First-principles data

CrMo3N4 (space group P-3m1) by DFT (PBEsol) → a 2.810 angstrom, length of lattice vector c 10.96 angstrom
NaTl-type CdLi (space group Fd-3m) by LDA (VWN) → electronic density of states near the Fermi level (within about 0.2 eV) 0.327 states/eV per atom, average Fermi velocity 10.32 10⁵ m/s
GeS2 (space group P42/nmc), 2D sheet, 2 layers by HSE06@PBE → calculated band-gap energy 2.35 eV; vs experiment: bulk GeS2 (amorphous): optical gap 3.15 eV
PtNiSi2 (space group Pmn21), (010) surface, 16.2 Å film by DFT (PBE) → average distance from each atom to its closest neighbor 2.358 angstrom, vertical distance between the film's topmost and bottommost nuclei 15.20 angstrom, shortest interatomic distance 2.306 angstrom
SrF2, (111) film, about 10 Å thick, with Cl for the outermost F by DFT (PBEsol) → electron affinity (EA) 3.26 eV
AuCu (space group P-6m2), (11-20) surface, 4.3 Å film by PBEsol+D3(BJ) (remark: doubtful: it includes the strain energy of another functional's geometry) → γ_surf 2.36 J/m²
MoO6W (space group P4/nmm), Nb_W, 1 in 4 by DFT (PBEsol) (remark: doubtful: the moment doesn't fit the electron count, so bands are partly filled on this k-mesh) → calculated E_gap (HOMO-LUMO) 0.000 eV
Ge2N2O(0 1 0) surface (space group Cmc21), 8.8 Å film by HSE06@PBE → E_vac − E_VBM 7.46 eV